Computed values

Formula & Case & Method & Remark & Length of the shortest adsorbate-to-surface Br-Y bond [Å] & Largest change in Br-H bond length on adsorption [Å] \\
\hline
HBr on hydroxylated bixbyite Y$_2$O$_3$(111) with 3.1 bridging OH per nm² & not dissociated, surface concentration 0.52E14 cm-2 & r2SCAN+rVV10 & at best metastable, as a reacted form is lower in r2SCAN+rVV10 & 3.33 & 0.010 \\